Calculated properties

Ca<sub>3</sub>Pd<sub>3</sub>In in Cmcm, orthorhombic
functional: DFT (r2SCAN)
closest Pd–Pd contact distance: 2.69 Å
Pd–In nearest-neighbor distance: 2.70 Å
Ca–Pd nearest-neighbor distance: 3.04 Å

Hf<sub>12</sub>ZrN<sub>7</sub> in R-3, rhombohedral
functional: DFT (r2SCAN)
Hf–N nearest-neighbor distance: 2.21 Å
Zr–N nearest-neighbor distance: 2.28 Å

MnPd<sub>2</sub>Pt in P4/mmm, tetragonal
functional: DFT (r2SCAN)
Mn–Pd nearest-neighbor distance: 2.76 Å
Pd–Pt nearest-neighbor distance: 2.76 Å

Nb5V2Mo5 in C2/m
functional: DFT (r2SCAN)
V–Mo nearest-neighbor distance: 2.69 Å
Nb–V nearest-neighbor distance: 2.72 Å
Nb–Mo nearest-neighbor distance: 2.74 Å

Cr2Mn4Zn3C3 in C2/c
functional: DFT (r2SCAN)
Cr–C nearest-neighbor distance: 1.96 Å
Mn–C nearest-neighbor distance: 1.96 Å
Mn–Zn nearest-neighbor distance: 2.63 Å

FeCoZn2 in P4mm
functional: DFT (r2SCAN)
Fe–Co nearest-neighbor distance: 2.41 Å
Co–Zn nearest-neighbor distance: 2.54 Å
Fe–Zn nearest-neighbor distance: 2.57 Å

C22H20CdN6O10 in P-1
functional: r²SCAN+rVV10
O–H nearest-neighbor distance: 0.98 Å
C–H nearest-neighbor distance: 1.08 Å
N–H nearest-neighbor distance: 1.08 Å
C–O nearest-neighbor distance: 1.22 Å
C–N nearest-neighbor distance: 1.32 Å
closest C–C contact distance: 1.35 Å

CaPdAu<sub>4</sub> in F-43m, cubic
functional: DFT (r2SCAN)
closest Au–Au contact distance: 2.73 Å
Ca–Au nearest-neighbor distance: 3.21 Å
Pd–Au nearest-neighbor distance: 3.21 Å

RbNaCd<sub>3</sub>S<sub>4</sub> in Cm, monoclinic
functional: r²SCAN+rVV10
Cd–S nearest-neighbor distance: 2.46 Å
Na–S nearest-neighbor distance: 2.66 Å
Rb–S nearest-neighbor distance: 3.35 Å

Pd<sub>5</sub>Ag<sub>2</sub> in R-3m, rhombohedral
functional: DFT (r2SCAN)
closest Pd–Pd contact distance: 2.69 Å
Pd–Ag nearest-neighbor distance: 2.73 Å

Tl<sub>4</sub>CaCd<sub>3</sub>F<sub>12</sub> in Im-3m, cubic
functional: DFT (r2SCAN)
Cd–F nearest-neighbor distance: 2.20 Å
Ca–F nearest-neighbor distance: 2.21 Å
Tl–F nearest-neighbor distance: 3.12 Å

Pd<sub>3</sub>Au<sub>2</sub>Sn in Cmmm, orthorhombic
functional: DFT (r2SCAN)
Pd–Sn nearest-neighbor distance: 2.70 Å
Pd–Au nearest-neighbor distance: 2.77 Å